First-principles data

| compound | space group | case | theory | remark | result |
|---|---|---|---|---|---|
| Mg substituting for Co at the coincidence interface of Si-terminated CoSi2(111) with Ta-terminated WC-type TaN(0001) | - | one solute atom per 0.86 nm², matched at 7:12 surface cells, rotated by 10.9°, TaN strained by -2.2% and -2.2% | PBEsol | the same calculation in r2SCAN missed its lab check; an idealized interface, with no sites tried inside the TaN; the conductor would break within itself first | Rice-Wang embrittlement energy per solute atom, signed negative for embrittlers and positive for cohesion enhancers, solute ending up on the CoSi2 fracture surface -1.21 eV |
| GaN:Y (P63mc, [Y] = 2.7×10²¹ cm⁻³, 6.25% of Ga sites) | - | non-SOC calculation, ordered array of neutral impurities, host at its undoped r2SCAN lattice constants | TASK on r2SCAN geometries | not checked against measurements | VBM shift upon doping, with host-core alignment -0.094 eV; band-unfolding weight of the VBM state 93 %; Y character at the top of the valence band 1.6 %; ΔE_CBM (doped minus undoped, host cores aligned) 0.063 eV; Bloch spectral weight of the CB edge 93 %; Y contribution to the conduction band minimum 2.2 % |
| reaction Hf(MeCp)* → Hf(cyclo[C(CH2)CHCHCHCH])* + H* on Si-terminated HfSi(210) (axes b < c < a) | - | - | RPBE//rev-vdW-DF2 | this method puts whole depositions too far uphill | energy change of the surface reaction, each species adsorbed on its own 0.21 eV |
| C vacancy near the interface of SiO2 on the (1-100) face of 4H-SiC | - | 0.2 Å into 4H-SiC from interface 2, site bonded to 1 O + 3 Si | HISS | one site in one model; one charge is only metastable; the defect moves or rebonds away from this site; includes a wider rearrangement of the stack; the same calculation in HSE06 missed its lab check | thermodynamic transition level ε(0/-1) relative to the 4H-SiC valence band maximum 4.52 eV; thermodynamic transition level ε(0/-2) relative to the 4H-SiC valence band maximum 4.30 eV; thermodynamic transition level ε(-1/-2) relative to the 4H-SiC valence band maximum 4.08 eV |
| Sn on the W site at the (114)[1-10] symmetric tilt grain boundary in C11b WSi2 | - | one impurity atom per 0.82 nm² | PBEsol | not checked against measurements | Rice-Wang ΔW_sep per solute, most favorable free-surface site on either side of the fracture (< 0 embrittling) -3.58 eV |
| amorphous InZnO_x (In/Zn = 5/1) | - | In atom (neighbours O at 2.05, 2.06, 2.15, 2.15 and 2.24 Å; nearest metal In at 3.20 Å; 2.44 Å from the defect) at an O vacancy (charge +2; the missing O was bonded to 2 In and 2 Zn; nearest metals Zn at 2.3 Å, In at 2.4 Å, In at 2.4 Å, Zn at 2.7 Å and In at 3.8 Å) | HSE06 on r2SCAN geometries | such values missed their lab check, which had only other elements; a learned potential made the glass | ¹¹⁵In NMR quadrupolar coupling parameter C_Q 380 MHz; η (EFG) 0.73 |
| GaAs | - | Ga interstitial (Ga(i)), lowest-energy configuration for each charge state | DD-r2SCAN | - | relaxation volume ΔV_rel of the +1 charge state, Fermi energy at the valence band edge 20.6 Å3; V_rel (q = +1, EF = CBM) 38.9 Å3; sensitivity of the defect formation energy to biaxial tensile strain in the (001) plane, charge state +1, electron chemical potential at the VBM -110 meV/%; strain coefficient of the formation energy for uniaxial stress along [110], tension positive, charge state q = +1, EF = VBM -54 meV/% |
| AlN | - | Hf-H pair (Hf(Al)–H(i)), q = -1, point group C1 | r²SCAN | - | average distance between the defect H atom and 2 neighboring Al atoms 1.797 Å; total spin magnetic moment 1 μ_B |
| AlOF (amorphous) | - | ligand transfer F* + SiBr4 → Br* + SiFBr3, which hands Br to a top Al atom (originally bonded to 4 F and 2 O), surface area of 1.39 nm² per cell | transition-state theory on HSE06-D3(BJ)//r2SCAN+rVV10 | r2SCAN+rVV10 missed its lab check on barriers; a lower path may exist; one site of one small amorphous model; the barrier may be largely the molecule's release from another site; the starting site has a lower form | log10 of the pseudo-first-order rate constant in s⁻¹ per free site, from the gas at 1 Torr and 150 °C -8.5; log10 of the pseudo-first-order rate constant in s⁻¹ per free site, from the gas at 1 Torr and 250 °C -6.9; log10 of the pseudo-first-order rate constant in s⁻¹ per free site, from the gas at 1 Torr and 350 °C -5.8; log10 of the surface reaction rate constant in s⁻¹ at 150 °C, from the adsorbed state -4.9; log10 of the surface reaction rate constant in s⁻¹ at 250 °C, from the adsorbed state -1.7; log10 of the surface reaction rate constant in s⁻¹ at 350 °C, from the adsorbed state 0.5 |
| the gas-phase abstraction Cu(dmap)2 + CH3 → Cu(CH3N(CH3)CHCH(CH3)O)(dmap) + CH4 | - | dmap: 1-dimethylamino-2-propoxide | ωB97M-V//ωB97X-D3(BJ) | - | κ_Eckart (highest TS, 100 °C) 1.2; κ_Eckart (highest TS, 200 °C) 1.1; κ_Eckart (highest TS, 300 °C) 1.1; κ_Eckart (highest TS, 400 °C) 1.1 |
| [Co(C2H3N3)(H2O)5]³⁺ + C2H3N3 ⇌ [Co(C2H3N3)2(H2O)4]³⁺ + H2O in water | - | ligand, in any protonation state: 1,2,4-triazole | ωB97M-V/C-PCM//B3LYP-D4 with no outer waters | the same calculation in ωB97M-V/SMD missed its lab check | log K for binding at 25 °C 12.0 |
| near-interface Ge dangling bond (back bonds: 2 Ge, 1 O) in SiO2 on Ge(001) | - | 0.6 Å into the Ge from interface 1, total charge +1, reaction: Ge-H → bare Ge + H in a nearby bond | r²SCAN | one path at one site in one model; a carrier stays in the bands, so the reacting atoms have another charge; only H's modes are counted; not checked against measurements | zero-point vibrational energy (ZPVE) correction to the forward barrier height, with H -0.066 eV; zero-point energy correction to the forward activation energy, with deuterium -0.047 eV; change in reverse barrier height due to zero-point energy, H case -0.042 eV; change in reverse barrier height due to zero-point energy, D case -0.030 eV; reaction ZPE change, products minus reactants, with ¹H -0.024 eV; reaction ZPE change, products minus reactants, with D -0.017 eV |
| In-Ga-Zn oxide (amorphous, 5:1:6 metal atomic ratio) | - | O atom (bonded to 1 In and 3 Zn; 3.92 Å from the defect) at interstitial H (charge +1; as a hydroxyl; nearest metals Zn at 2.5 Å, Zn at 2.5 Å, Zn at 2.5 Å, Zn at 2.6 Å and Zn at 2.8 Å) | r²SCAN | not checked against measurements; a learned potential made the glass; includes a lasting rearrangement of the glass; without the cell's charged background, about 0.2 eV higher per unit of positive charge; with the core hole its sign may differ | initial-state O 1s binding energy relative to the average for oxygen in the defect-free film 0.20 eV; initial-state oxygen 1s core-electron binding energy minus that of the same atom without the defect 0.08 eV |
| amorphous Ga-Zn oxide (Ga:Zn = 2:1) | - | O atom (bonded to 2 Ga and 1 Zn; 3.19 Å from the defect) at an O vacancy holding one H (charge +1; as H on metal; the missing O was bonded to 2 Ga and 1 Zn; nearest metals Ga at 1.9 Å, Zn at 2.0 Å, Ga at 2.5 Å, Ga at 2.5 Å and Zn at 3.5 Å) | LAK on r2SCAN geometries | such values missed their lab check; a learned potential made the glass; includes a lasting rearrangement of the glass | NQCC C_Q for ¹⁷O 3.95 MHz |
| 4H-SiC | - | F-Sc pair (FC–ScSi), 4H polytype, charge +1, Cs symmetry, atom: the defect's F, with 2 Si and 1 Sc as neighbours | r²SCAN | - | single-atom spring constant k_max along the stiffest direction with all other atoms clamped 11.9 eV/Å²; intermediate principal value of the onsite force-constant tensor Φii (all other atoms clamped) 5.41 eV/Å²; on-site force constant along the softest direction (all other atoms fixed) 3.86 eV/Å² |
| titanium-doped ZrO2, monoclinic P21/c polymorph, 12.5% cation-site doping | - | Zr28Ti4O64 SQS supercell, one configuration, matched to the polar phase's (001) plane at +2% biaxial strain, own lowest-energy orientation | PBEsol | not checked against measurements | energy difference from the polar Pca2_1 film, E − E_film(Pca2_1) -76.8 meV per formula unit |
| beta-Si3N4 | - | P-vacancy pair (PSi–VN), N site with 3 Si ligands, mean bond length 1.74 Å, net spin moment 1 μB when the charge is -1 and 0 μB when it is -2 | DD-r2SCAN | one charge is never the lowest (negative U); other motions may carry the capture; such barriers missed their lab check, and real ones can be far lower | Marcus hole-capture barrier, q = -2 2.01 eV |
| aqueous conversion of [Zn(H2PO4)3(H2O)3]⁻ (octahedral, singlet, ligand bound by 2 phosphoryl O and 1 phosphoryl OH, protonated at coordinated phosphoryl O and phosphoryl O ×5) to [Zn(H2PO4)3(H2O)2]⁻ (trigonal bipyramidal, singlet, ligand bound by 3 phosphoryl O, protonated at phosphoryl O ×6) | - | balanced by liquid water; ligand, in any protonation state: phosphate | r2SCAN-D4/SMD//B3LYP-D4 with no outer waters | not checked against measurements | standard Gibbs free energy change at 25 °C 7.8 kJ/mol |
| substrate-free ZrO2 film 6 cation layers thick, cut parallel to the (100) plane of the antipolar Pbca crystal | - | reference cell for hkl: 10.1 × 5.3 × 5.1 Å, adsorbate loading per face: 2 HCl per 27 Å² | HSE06 on r2SCAN+rVV10 geometries | not checked against measurements; the bare film is only metastable | binding energy per adsorbed HCl relative to the pristine film (negative for favorable binding) -1.611 eV |
| amorphous Al2O3 sandwiched between W(110) electrodes with 6.2 additional O atoms/nm² | - | W atom (bonded to 2 O at 2.02 to 2.10 Å and 7 W at 2.67 to 3.20 Å; bonded to the added O; in the electrode's outer plane) at interstitial O (1.3 Å outside the electrode's outer plane) in a stack | PBEsol ΔSCF on r2SCAN geometries | atoms' shifts narrowly missed their lab check; one small model of the interface; the stack has a lower, rebuilt form | W 4f BE shift vs. the same atom without the defect 0.52 eV; contribution of initial-state effects to the tungsten 4f XPS shift compared with the same atom without the defect 0.55 eV; contribution of final-state screening to the tungsten 4f XPS shift compared with the same atom without the defect -0.03 eV |
| In-Ga-Zn oxide (amorphous, 2:1:3 metal atomic ratio) | - | Zn atom (bonded to 5 O; 3.39 Å from the defect) at an O vacancy holding one H (charge +1; as H on metal; the missing O was bonded to 1 In and 2 Zn; nearest metals Zn at 1.8 Å, In at 2.0 Å, Zn at 2.6 Å, Zn at 3.4 Å and Zn at 3.4 Å) | HSE06 on r2SCAN geometries | such values missed their lab check; a learned potential made the glass | C_Q(⁶⁷Zn) 11.3 MHz |
| gaseous ScCl2(NEtMe) | - | name: dichloro(ethylmethylamido)scandium | binary-encounter-Bethe (BEB) theory on G0W0 levels//ωB97X-D3(BJ) | not checked against measurements | electron-impact TICS at 70 eV 21.8 Å²; electron-impact TICS at 100 eV 21.0 Å²; electron-impact TICS at 200 eV 16.5 Å²; electron-impact TICS at 500 eV 9.59 Å²; electron-impact TICS at 1000 eV 5.79 Å² |
| wurtzite GaN | P63mc | K on Ga's site, charge 0, spin 1, about Cs symmetry, nucleus: Ga with 4 N at 1.92 to 1.94 Å, 1.94 Å from the atom with the most spin, mean of 2 alike | DD-PBE0 on HSE06 geometries | the isotropic part lacks core polarization | isotropic hf interaction constant a of ⁶⁹Ga -43.4 MHz; ⁶⁹Ga anisotropic hyperfine parameter b (A∥ = a + 2b) -0.62 MHz |
| HfZrO4 | Pc | La on Hf's site next to W on Hf's site, polar orthorhombic phase, Hf and Zr in alternate (001) planes, charge -2, spin 3/2, about C1 symmetry, nucleus: O with 1 Hf at 2.01 Å and 2 Zr at 2.02 to 2.15 Å, 2.91 Å from the atom with the most spin | r2SCAN on HSE06 geometries | in a test radical the isotropic part was over 25% off the all-electron value | isotropic hyperfine interaction with the oxygen-17 nucleus -7.12 MHz; ¹⁷O dipolar hyperfine coupling T (A∥ = a_iso + 2T) -0.80 MHz |